Simulation summary

With r2SCAN, we obtain for an interstitial helium atom (He_i) in Y3Pa3Ge2Si9 [Pmma, orthorhombic] a binding energy of one added He atom of -1.64 eV, a volume that one added He atom takes up of 5.9 Å³ and a change of the cell's net moment with one He atom added of 0.00 μB.